r2SCAN+rVV10 gives the band of the O-H stretch of weakly hydrogen-bonded OH bonded to Si (one mode per cell) at the reacting site before the step Y-O-H* + HfCl4 → Y-O-HfCl3* + HCl (earlier: YCp3 binds at O-H and loses Cp as CpH, then H2O replaces the grafted group's Cp with OH, releasing CpH (twice)) on α-cristobalite SiO2(101) with 4.9 single silanols per nm² (1.6 nm² cell) (remark: not checked against measurements; one OH had gained or lost an atom beforehand, which the equation doesn't show; noisy force constants) an IR intensity per cell with the field normal to the surface of 14 km/mol.